Computed values

PBEsol with the coupling to phonons, with spin-orbit coupling predicts that Ca2HgGa (space group #225) has a Sommerfeld constant γ calculated with spin-orbit interaction of 7.39 mJ/(mol K²).